First-principles data

We ran PET-MAD-S 1.6 (machine-learned potential) on SrPdZnAs2 [I-4m2] and found that its compression modulus is 68 GPa.

We ran r²SCAN on MnSiN2 [P63/mmc] (remark: not the ground state) and found that its compression modulus is 219 GPa.